compound, symmetry, theory, remark, excess enthalpy over a mechanical mixture of Pnma YGaO3 and Pnma YAlO3 [meV/atom]
Y2AlGaO6, P21/c, LDA, doubtful: it includes the strain energy of another functional's geometry, 4.669